Computed values

monoclinic Li2Zn2SiTe5 (C2, monoclinic) by r2SCAN -> formation energy -0.60 eV per atom
tetragonal SrLa3Cd2 (P4/mmm, tetragonal) by r2SCAN -> formation energy -0.24 eV per atom
monoclinic S3Br2 (P2/c, monoclinic) by r2SCAN+rVV10 -> formation energy 0.02 eV per atom
rhombohedral K5H2 (R-3m, rhombohedral) by r2SCAN+rVV10 -> formation energy -0.12 eV per atom
YTh5C4 (P-3m1), no spin by r2SCAN -> formation energy -0.31 eV per atom
hexagonal YTe (P-6m2, hexagonal) by PBEsol -> formation energy -1.38 eV per atom
orthorhombic Bi2TeO6 (Cmce, orthorhombic) by HSE06 -> formation energy -1.08 eV per atom
β-tin-type InSb (I-4m2, tetragonal) by r2SCAN -> formation energy -0.04 eV per atom [measured: InSb (zincblende, F-43m): formation enthalpy = -29.3 kJ/mol, or -0.152 eV/atom (298 K)]